DFT results

| formula | space group | case | functional | remark | result |
|---|---|---|---|---|---|
| baddeleyite (ZrO2) | - | zirconium-site magnesium (Mg(Zr)), total magnetization (μB): 0 for q = 0, 1 for q = -1 | HISS | a lower electronic state was found; one charge is never the lowest (negative U); from an extrapolated curve; such values missed their lab check | E(q = -1, Req of q = 0) − E(q = -1, Req of q = -1) 4.68 eV |
| reaction Ru(CH2CHCH2)2(cod)* → Ru(CH2CHCH2)2* + cod* on Ru(0001) precovered with 7.5 CO per nm² | - | 1.59 nm² cell, cod: 1,5-cyclooctadiene | rev-vdW-DF2 | this method missed its lab check on clean surfaces' barriers; only an estimate, as no saddle converged; the clean surface's value is doubtful | transition-state destabilisation relative to the clean surface, both energies referenced to the gas (positive = less stable) 0.57 eV |
| amorphous indium gallium zinc oxide with an atomic ratio of In:Ga:Zn = 2:1:3 | - | O atom (bonded to 1 In and 3 Zn; 3.48 Å from the defect) at an O vacancy with one H 2.6 Å away (charge -1; as H on metal; the missing O was bonded to 3 In and 1 Zn; the metals nearest to the vacant site are In at 1.8 Å, Zn at 2.3 Å, In at 2.3 Å, In at 2.6 Å and Zn at 2.8 Å) | r2SCAN | not checked against measurements; a learned potential made the glass; it may ionize in a larger cell; metals trap two of the electrons, and in HSE06 such forms are almost never as stable as charge +1; without the cell's charged background, about 0.2 eV higher per unit of positive charge; with the core hole its sign may differ | O 1s XPS binding energy shift (initial-state approximation) referenced to the mean of all O sites in the defect-free film 0.52 eV; initial-state O 1s core-level binding energy shift relative to the same atom in the defect-free structure -0.02 eV |
| F-doped Zn2SnO4 (P4122) with 1.56% of the O sites substituted (7.7×10²⁰ cm⁻³) | - | dopants neutral and periodically repeated, neighbours 3 Zn and 1 Sn, cell held at the undoped r2SCAN lattice, Wyckoff site symmetry 1, SOC off | LAK on r2SCAN geometries | not checked against measurements; another form is close in energy, and other methods may prefer it | height of the Fermi level above the conduction band bottom in the undoped crystal with the same free-electron density and a uniform neutralising background 0.947 eV |
| amorphous indium gallium zinc oxide with an atomic ratio of In:Ga:Zn = 2:1:2 | - | metal atom (of those within 4 Å) whose 1s level changes most at an O vacancy (charge +2) | r2SCAN | such values missed their lab check, which had only other elements; a learned potential made the glass; some sites include a lasting rearrangement of the glass | mean absolute nuclear quadrupole coupling constant C_Q of indium-115 across the 3 sites with 6 bonded oxygen neighbours 229 MHz |
| Mo | Im-3m | randomly placed Nb atoms on Mo sites, 12.0 per 100 lattice sites | PBEsol | - | crystallographic density Dx 10.3 g cm⁻³; ΔV/V0 vs. the defect-free crystal with equal site count (uncertainty ≥ 0.5 percentage points) 1.7 % |
| p(2×2) asymmetric-dimer reconstruction of clean Ge(100) | - | Zr atom (in C9H17N2Zr; bonded to 2 N and 5 C, and to Ge of the surface) of the adsorbed product of the step ZrCp(NMe2)3 → Zr(C5H5)(NMe2)2* + NMe2*, surface coverage 0.78 nm⁻² | HSE06 ΔSCF on r2SCAN+rVV10 geometries | its lab check passed, but had no case like this; its calibration, in a metal, may not carry over; the product may have lower forms; less sure, as electrons probably drifted into a level that the hole pulls down; less sure for a transition metal in a compound | Zr 3d5/2 BE (vs. E_vac of the adsorbate-free surface, one-point calibration to experiment) 185.40 eV |
| wurtzite AlN | - | carbon-carbon pair (C(N)–C(N)), Cs geometry, charge q = +4 | PBEsol at r2SCAN's lattice | - | bond length r(C–C) in the defect center 1.273 angstrom |